Calculated properties

1. ordered Hf0.5Zr0.5O2 (#7), Co_Hf, net spin moment: 4 μB for charge +1, 5 μB for charge 0, metastable defect configuration for charge +1: DD-r²SCAN (remark: the same atoms are lower as another defect; may be a broken-symmetry spin state; the host also self-traps holes; such values missed their lab check) vertical absorption energy for exciting a valence band electron to the defect at charge +1 2.07 eV